Formula  System  Method  Result
gaseous Si(NH2)2  name: diamidosilicon  ωB97X-D3(BJ)  distance from the silicon centre to a ligand nitrogen atom 1.718 Å; N–Si–N valence angle 100 deg
first transition state for H3PO4-assisted hydrolysis of the Si–N bond in the silicon nitride cluster model SiF3-N(SiH3)2 in aqueous solution  3 further explicit waters, etchant at 1 mol/L, associative path; at this point: Si-O forms  B3LYP-D4/C-PCM  silicon–nitrogen separation along the bond to the leaving group 1.691 Å; imaginary frequency magnitude 137 cm⁻¹; length of the partially formed Si-O bond 2.334 Å; angle between the incoming and leaving groups at the reaction center 84 deg
the second transition state in the aqueous cleavage of the Si-N bond of Si(OSi(OH)3)(OH)2-NHSiH3 (a cluster model of nitride with silica on it) by HF with H3O⁺  3 further explicit waters, etchant at 1 mol/L, its parts already together, associative path; at this point: Si-N breaks  B3LYP-D4/C-PCM  silicon–nitrogen separation along the bond to the leaving group 2.476 Å; imaginary frequency magnitude 156 cm⁻¹
eighth intermediate in the aqueous cleavage of the Si-N bond of Si(NH2)3-NHSi(OH)3 (a cluster model of silicon nitride) by water (helped by H3PO4)  3 further explicit waters, etchant at 1 mol/L, associative path; at this point: adduct  B3LYP-D4/C-PCM  silicon–nitrogen separation along the bond to the leaving group 1.851 Å; d(Si–O) of the new bond 1.638 Å; bond angle between the newly attached and departing groups 113 deg